Calculated properties

Crystal	Symmetry	Functional	Result
Na3V5O14	P31m, #157	r2SCAN shifted to the HSE06 gap	refractive index in the long-wavelength limit 2.04; high-frequency dielectric constant 4.15; refractive index at a wavelength of 589 nm 2.13; birefringence in the long-wavelength limit 0.053; Δn(589 nm) 0.105; Abbe number 14
K3PmHo2Se6	C2/m, #12	r2SCAN+rVV10	splitting of the top two valence bands 0.00 eV